First-principles data

## CoNi3Sn2 (P-3m1, trigonal), -3.6% (0001) biaxial strain
HSE06 results
volume: 12.7 Å³/atom